Simulation summary

Q: What does r²SCAN give for Rh3Cu4 intermetallic (I4/mmm)?
A: The energy of formation is 0.05 eV/atom.

Q: What does r²SCAN give for La4RhCu (P21/m)?
A: The energy of formation is -0.33 eV/atom.

Task: estimate the r²SCAN+U result for gadolinium plutonium oxide (Gd2PuO6) (Immm).
Answer: energy of formation -3.33 eV/atom

Task: estimate the r²SCAN result for ScZr2Mn intermetallic (I4/mmm).
Answer: energy of formation 0.03 eV/atom

Task: estimate the r²SCAN+rVV10 result for Rb2AuTaS4 (Fddd).
Answer: energy of formation -1.14 eV/atom

Task: estimate the r²SCAN result for lanthanum iridium silicide (La3Ir2Si2) (Cmcm).
Answer: energy of formation -0.96 eV/atom

Q: What does r²SCAN give for gadolinium nickel germanide (GdNiGe3) (Cmmm)?
A: The energy of formation is -0.60 eV/atom.

Q: What does r²SCAN+rVV10 give for cesium potassium gold phosphide (CsK2Au3P2) (R-3m)?
A: The energy of formation is -0.58 eV/atom.

Task: estimate the r²SCAN result for Y2AgIn intermetallic (P4/mmm).
Answer: energy of formation -0.47 eV/atom

Q: What does r²SCAN+rVV10 give for Na3Sr2YbSb2As (Amm2)?
A: The energy of formation is -0.99 eV/atom.

Q: What does r²SCAN give for scandium manganese silicide (ScMn4Si2) (Cmmm)?
A: The energy of formation is -0.37 eV/atom.

Task: estimate the r²SCAN+rVV10 result for La4BiTe2Se (P2/m).
Answer: energy of formation -1.81 eV/atom

Task: estimate the r²SCAN result for zirconium titanium indium nitride (Zr2TiInN) (P4/mmm).
Answer: energy of formation -1.02 eV/atom

Task: estimate the r²SCAN result for Ca2Os2Ge2C (C2/m).
Answer: energy of formation -0.48 eV/atom

Task: estimate the r²SCAN result for Rh9Ir2Pt intermetallic (P4/mmm).
Answer: energy of formation -0.02 eV/atom

Task: estimate the r²SCAN result for YMgCu2Ga2 intermetallic (P-3m1).
Answer: energy of formation -0.42 eV/atom

Task: estimate the r²SCAN result for Li3Er2YSe6 (C2/m).
Answer: energy of formation -1.96 eV/atom

Task: estimate the r²SCAN+rVV10 result for potassium bismuth plutonium telluride (K3BiPu2Te6) (C2/m).
Answer: energy of formation -1.21 eV/atom

Task: estimate the r²SCAN result for Bi3BO6 (Pnma).
Answer: energy of formation -1.56 eV/atom

Q: What does r²SCAN give for YPt7Si2 (I4/mmm)?
A: The energy of formation is -0.92 eV/atom.

Q: What does r²SCAN give for La4GaSiN (Cmcm)?
A: The energy of formation is -0.85 eV/atom.

Task: estimate the r²SCAN result for NiPdZn4 intermetallic (C2/m).
Answer: energy of formation -0.28 eV/atom

Q: What does r²SCAN give for La8Co2In3 intermetallic (Pmn21)?
A: The energy of formation is -0.36 eV/atom.

Q: What does r²SCAN give for NbW3 intermetallic (Immm)?
A: The energy of formation is -0.05 eV/atom.

Q: What does r²SCAN+rVV10 give for C10H12Ag2N2O6S8 (P21/c)?
A: The energy of formation is -0.05 eV/atom.

Task: estimate the r²SCAN result for CsSb(SO4)F2 (Pna21).
Answer: energy of formation -2.02 eV/atom

Task: estimate the r²SCAN+U result for CoV3(PO4)4 (P1).
Answer: energy of formation -2.40 eV/atom

Q: What does r²SCAN+U give for bismuth uranium titanium oxide (BiUTiO6) (P-31c)?
A: The energy of formation is -2.80 eV/atom.

Q: What does r²SCAN give for Hf2Co3Pt3 (Pmmm)?
A: The energy of formation is -0.69 eV/atom.

Q: What does r²SCAN give for NbPtGe (Pnma)?
A: The energy of formation is -0.58 eV/atom.

Q: What does r²SCAN give for Y5ZnIn4 intermetallic (P4/mmm)?
A: The energy of formation is -0.57 eV/atom.

Q: What does r²SCAN give for Sr2Ge (P63/mmc)?
A: The energy of formation is -0.57 eV/atom.